Crystal, Symmetry, Case, Method, Electronic density of states near the Fermi level (within about 0.4 eV) [states/eV per atom]
Ir2La3, R-3, "hafnium at the lanthanum position (14-fold site), 1/18 substitution", DFT (PBEsol), 0.798